Calculated properties

According to vdW-DF3-opt2, Al6GaInN8 in P3m1 has an electron effective mass m* of 0.36 m0.
According to N12, Ag2ZnHfTe4 in I-4 has an electron effective mass m* of 0.47 m0.
At the BEEF-vdW level, Tl3IBr2 in Immm (remark: doubtful) shows an electron effective mass m* of 0.37 m0.
At the TASK level, ScIn2N3 in P-3m1 shows an electron effective mass m* of 0.19 m0.
According to BLYP, BaCu2HfS4 in I222 (remark: doubtful) has an electron effective mass m* of 0.86 m0.
At the rev-vdW-DF2 level, Al2As3In3P2 in R3m shows an electron effective mass m* of 0.05 m0.
At the vdW-DF2 level, PbZn3O4 in P-4m2 shows an electron effective mass m* of 0.20 m0.
At the GGA-PBEsol level, SrCd2F6 in P-31m shows an electron effective mass m* of 0.55 m0.
According to r²SCAN, KSnGaF6 in P312 has an electron effective mass m* of 0.69 m0.
According to r2SCAN+D4, GaLi2S4Tl in I-4 has an electron effective mass m* of 0.38 m0.
At the GGA-PBEsol level, AlAuS2 in R-3m shows an electron effective mass m* of 0.30 m0.
At the GAM level, LiPSr in P4/nmm shows an electron effective mass m* of 0.26 m0.
According to GGA-PBEsol, InO7TaY2 in Ama2 has an electron effective mass m* of 0.55 m0.
At the TASK level, Al2AsIn4P5 in P3m1 shows an electron effective mass m* of 0.16 m0.
According to TASK, CaPbF6 (calcium hexafluoroplumbate(IV)) in R-3 has an electron effective mass m* of 1.79 m0.
At the MGGAC level, As3SbSi2Zn2 in C2 shows an electron effective mass m* of 0.27 m0.